Compound  Space group  Theory  Result
hexagonal AcPt₃Al₂  P6/mmm  DFT (PBE)  density 12.58 g/cm³; energy above competing phases -6 meV/atom; cohesive energy 5.60 eV/atom; states at Fermi level 0.34 per eV per atom
trigonal InAlWO₆  P312  r²SCAN+rVV10  density 7.45 g/cm³; energy above competing phases 90 meV/atom; cohesive energy 5.96 eV/atom